Calculations on the (010) surface of Fe4Ni in Fmmm (4.0 Å film) with PBE yield a magnetization M of 2.34 μB per atom.
With r²SCAN+rVV10, we obtain for a (001)-oriented slab of Nb (approx. thickness 12 Å, Mo instead of the outermost Nb) (remark: doubtful) a magnetization M of 0.23 μB per atom.
With HSEsol, we obtain for triclinic ordered Ti0.5Hf0.5Ta0.5Nb0.5O4 in P-1, no. 2 a magnetization M of 0.17 μB per atom.
Calculations on a two-dimensional crystal of orthorhombic MnFePBr in Pmm2, no. 25 (3 layers thick) with LDA yield a magnetization M of 1.00 μB per atom.